First-principles data

formula & symmetry & case & functional & remark & result \\
\hline
Zn2Cu2F7 & C2/m & using the Ag2Zn2F7 cell parameters & HSE06 & - & largest spin moment on one atom 0.468 μB \\
C12H10CuN12 & P-1 & +1.5% biaxial strain in the (001) plane & r2SCAN+D4 & - & largest spin moment on one atom 0.679 μB \\
Cu2CoSnS4 & Fmm2 & - & HSE06 & - & largest spin moment on one atom 2.402 μB \\
vanadium monoselenide & P63/mmc & biaxially strained by +1.2% in the (10-10) plane & r²SCAN & not the ground state & largest spin moment on one atom 2.725 μB; mean in-plane stress, positive in tension 1.687 GPa \\